DFT results

- tin(IV) pyrophosphate (P2₁/c), temperature: 300 K: DFT (r2SCAN) median mean free path (MFP) of heat-conducting phonons 7.6 nm, median velocity of the phonons responsible for heat conduction 2.6 km s⁻¹, median phonon lifetime (heat-carrying modes) 3.1 ps